First-principles data

MgO (magnesium oxide), Co_Mg, charge -1, spin 1, about Oh symmetry, nucleus: Mg with 6 O at 2.01 to 2.11 Å, 4.22 Å from the atom with the most spin, mean of 6 alike by r²SCAN on HSE06 geometries → quadrupole coupling eQVzz/h of ²⁵Mg -4.44 MHz, net spin on the atom (in its Voronoi cell) 0.003 electrons